DFT results

[G0W0@PBEsol] ScRu6P4 [No. 187], start: PBEsol: G0W0/PBEsol hot-electron lifetime at 2 eV = 9.2 fs, hot-electron inelastic scattering length at 2 eV by G0W0 starting from PBEsol = 1.3 nm, quasihole lifetime at 2 eV from one-shot GW on top of PBEsol = 3.9 fs, PBEsol+G₀W₀ inelastic mean free path (IMFP) of 2 eV holes = 0.7 nm, hot-electron inelastic scattering length at 5 eV by G0W0 starting from PBEsol = 0.6 nm
[G0W0@PBEsol] TiMn2B4 [No. 71]: G0W0/PBEsol hot-electron lifetime at 2 eV = 5.2 fs, hot-electron inelastic scattering length at 2 eV by G0W0 starting from PBEsol = 1.4 nm, hot-electron inelastic scattering length at 5 eV by G0W0 starting from PBEsol = 0.5 nm, quasihole lifetime at 2 eV from one-shot GW on top of PBEsol = 4.4 fs, PBEsol+G₀W₀ inelastic mean free path (IMFP) of 2 eV holes = 1.2 nm, PBEsol-based G₀W₀ electron inelastic mean free path ratio (majority over minority spin) at 2 eV = 2.9
[G0W0@PBEsol] L12-ordered CoPt3: G0W0/PBEsol hot-electron lifetime at 2 eV = 3.1 fs, hot-electron inelastic scattering length at 2 eV by G0W0 starting from PBEsol = 2.7 nm, hot-electron inelastic scattering length at 5 eV by G0W0 starting from PBEsol = 2.0 nm, quasihole lifetime at 2 eV from one-shot GW on top of PBEsol = 2.2 fs, PBEsol+G₀W₀ inelastic mean free path (IMFP) of 2 eV holes = 0.8 nm, PBEsol-based G₀W₀ electron inelastic mean free path ratio (majority over minority spin) at 2 eV = 3.6
[G0W0@PBEsol] VMn2B4 [No. 71]: G0W0/PBEsol hot-electron lifetime at 2 eV = 4.2 fs, hot-electron inelastic scattering length at 2 eV by G0W0 starting from PBEsol = 0.9 nm, hot-electron inelastic scattering length at 5 eV by G0W0 starting from PBEsol = 0.5 nm, quasihole lifetime at 2 eV from one-shot GW on top of PBEsol = 4.4 fs, PBEsol+G₀W₀ inelastic mean free path (IMFP) of 2 eV holes = 1.3 nm, PBEsol-based G₀W₀ electron inelastic mean free path ratio (majority over minority spin) at 2 eV = 2.23
[G0W0@PBEsol] Zr2AsSe [No. 160], start: PBEsol: G0W0/PBEsol hot-electron lifetime at 2 eV = 4.0 fs, hot-electron inelastic scattering length at 2 eV by G0W0 starting from PBEsol = 1.2 nm, quasihole lifetime at 2 eV from one-shot GW on top of PBEsol = 5.8 fs, PBEsol+G₀W₀ inelastic mean free path (IMFP) of 2 eV holes = 2.6 nm, hot-electron inelastic scattering length at 5 eV by G0W0 starting from PBEsol = 0.6 nm
[G0W0@PBEsol] Ru, start: PBEsol: G0W0/PBEsol hot-electron lifetime at 2 eV = 4.4 fs, hot-electron inelastic scattering length at 2 eV by G0W0 starting from PBEsol = 2.0 nm, quasihole lifetime at 2 eV from one-shot GW on top of PBEsol = 7.3 fs, PBEsol+G₀W₀ inelastic mean free path (IMFP) of 2 eV holes = 3.0 nm, hot-electron inelastic scattering length at 5 eV by G0W0 starting from PBEsol = 1.9 nm
[G0W0@PBEsol] orthorhombic PdSi, start: PBEsol: G0W0/PBEsol hot-electron lifetime at 2 eV = 9.2 fs, hot-electron inelastic scattering length at 2 eV by G0W0 starting from PBEsol = 6.3 nm, quasihole lifetime at 2 eV from one-shot GW on top of PBEsol = 13.9 fs, PBEsol+G₀W₀ inelastic mean free path (IMFP) of 2 eV holes = 6.6 nm, hot-electron inelastic scattering length at 5 eV by G0W0 starting from PBEsol = 1.8 nm
[G0W0@PBEsol] β-PdZn [No. 123], start: PBEsol: G0W0/PBEsol hot-electron lifetime at 2 eV = 11.0 fs, hot-electron inelastic scattering length at 2 eV by G0W0 starting from PBEsol = 15.1 nm, quasihole lifetime at 2 eV from one-shot GW on top of PBEsol = 18.6 fs, PBEsol+G₀W₀ inelastic mean free path (IMFP) of 2 eV holes = 5.4 nm, hot-electron inelastic scattering length at 5 eV by G0W0 starting from PBEsol = 3.4 nm